{"compound": "Ca₃SiO₄Cl₂", "space_group": "P2₁/c", "method": "DFT-r2SCAN", "ΔE_f [eV per atom]": -3.17}
{"compound": "barium platinum selenide Ba₅PtSe₄", "space_group": "I4/mmm", "method": "r2SCAN+rVV10", "ΔE_f [eV per atom]": -2.04}
{"compound": "MoO2Te", "space_group": "P-1", "method": "r2SCAN+U", "ΔE_f [eV per atom]": -1.21}
{"compound": "BaCdSbH", "space_group": "P4/nmm", "method": "r2SCAN+rVV10", "ΔE_f [eV per atom]": -0.73}
{"compound": "Rb₂TaBr₄Cl₂", "space_group": "C2/m", "method": "r2SCAN+rVV10", "ΔE_f [eV per atom]": -1.66}
{"compound": "La₂Pd₄Sb₃P", "space_group": "P-4m2", "method": "DFT-r2SCAN", "ΔE_f [eV per atom]": -0.95}
{"compound": "yttrium rhodium platinum boride Y₂Rh₄Pt₂B", "space_group": "I4/mmm", "method": "DFT-r2SCAN", "ΔE_f [eV per atom]": -0.90}
{"compound": "CdBr2", "space_group": "P63mc", "method": "r2SCAN+rVV10", "ΔE_f [eV per atom]": -1.05, "lab value": "CdBr2 (R-3m): formation enthalpy = -1.1 eV/atom (298 K)"}
{"compound": "RbAl(SO₄)₂", "space_group": "C2/m", "method": "DFT-r2SCAN", "ΔE_f [eV per atom]": -2.06}
{"compound": "C₈H₁₀", "space_group": "P2₁/c", "method": "r2SCAN+rVV10", "ΔE_f [eV per atom]": -0.08}
{"compound": "Sn₃AsTeSe", "space_group": "P2₁/m", "method": "r2SCAN+rVV10", "ΔE_f [eV per atom]": -0.21}
{"compound": "copper indium tin sulfide Cu₂InSnS₄", "space_group": "I-42m", "method": "DFT-r2SCAN", "ΔE_f [eV per atom]": -0.45}
{"compound": "intermetallic Sc₃RhIr₂", "space_group": "P-3m1", "method": "DFT-r2SCAN", "ΔE_f [eV per atom]": -1.11}
{"compound": "ZnSnAsP", "space_group": "I212121", "method": "DFT-r2SCAN", "ΔE_f [eV per atom]": -0.26}
{"compound": "YRh5Sn2", "space_group": "Immm", "method": "DFT-r2SCAN", "ΔE_f [eV per atom]": -0.44}
{"compound": "lithium scandium plutonium oxide LiScPu₂O₈", "space_group": "Cmmm", "method": "r2SCAN+U", "ΔE_f [eV per atom]": -2.79}
{"compound": "C₈H₃₂N₄O₁₆P₄", "space_group": "P-1", "method": "r2SCAN+rVV10", "ΔE_f [eV per atom]": -0.92}
{"compound": "potassium thallium iodide K₃Tl₄I₈", "space_group": "C2/m", "method": "r2SCAN+rVV10", "ΔE_f [eV per atom]": -1.01}
{"compound": "La₄TeS₃", "space_group": "P6₃/mmc", "method": "r2SCAN+rVV10", "ΔE_f [eV per atom]": -2.30}
{"compound": "strontium lanthanum copper telluride SrLaCuTe₃", "space_group": "Pnma", "method": "r2SCAN+rVV10", "ΔE_f [eV per atom]": -1.46}
{"compound": "intermetallic SrPdAgSn₂", "space_group": "I-4m2", "method": "DFT-r2SCAN", "ΔE_f [eV per atom]": -0.53}
{"compound": "lanthanum gold germanide La₃Au₇Ge₄", "space_group": "C2/m", "method": "DFT-r2SCAN", "ΔE_f [eV per atom]": -0.66}
{"compound": "Ag₃SbTe₃", "space_group": "R3c", "method": "r2SCAN+rVV10", "ΔE_f [eV per atom]": -0.05}
{"compound": "BaNpCl6", "space_group": "R-3", "method": "r2SCAN+U", "ΔE_f [eV per atom]": -2.38}
{"compound": "intermetallic ScZnAl", "space_group": "Imma", "method": "DFT-r2SCAN", "ΔE_f [eV per atom]": -0.47}
{"compound": "Mg4CuAu2", "space_group": "R-3m", "method": "DFT-r2SCAN", "ΔE_f [eV per atom]": -0.42}
{"compound": "C₁₃H₁₆O₄", "space_group": "P-1", "method": "r2SCAN+rVV10", "ΔE_f [eV per atom]": -0.28}
{"compound": "thallium actinium oxide TlAcO₃", "space_group": "P2₁/m", "method": "DFT-r2SCAN", "ΔE_f [eV per atom]": -2.19}
{"compound": "lanthanum yttrium carbide La₄YC₁₀", "space_group": "Fmmm", "method": "DFT-r2SCAN", "ΔE_f [eV per atom]": -0.31}
{"compound": "C16H16N2O3S", "space_group": "P-1", "method": "r2SCAN+rVV10", "ΔE_f [eV per atom]": -0.17}
{"compound": "intermetallic Sc₅Zn₂Ga₅", "space_group": "Immm", "method": "DFT-r2SCAN", "ΔE_f [eV per atom]": -0.59}
{"compound": "NaI₃O₈", "space_group": "P-4", "method": "DFT-r2SCAN", "ΔE_f [eV per atom]": -0.54}